| Formula | Symmetry | System | Theory | Density of states N(E) averaged over approximately EF ± 0.2 eV [states/eV per atom] |
|---|---|---|---|---|
| ordered PtSi₀.₇₅Ge₀.₂₅ | Pm | -3% axial strain in the [001] direction | vdW-DF-cx | 0.240 |